V3SbO9 (space group Cc) / r2SCAN / average volume of vanadium atoms by Bader partitioning: 7.8 Å3 / average volume of antimony atoms by Bader partitioning: 19.5 Å3 / average volume of oxygen atoms by Bader partitioning: 18.5 Å3
Zr3Ni2PdZn3 (space group P-62m) / r2SCAN / average volume of zirconium atoms by Bader partitioning: 14.4 Å3 / average volume of nickel atoms by Bader partitioning: 17.8 Å3 / average volume of palladium atoms by Bader partitioning: 19.4 Å3 / average volume of zinc atoms by Bader partitioning: 15.3 Å3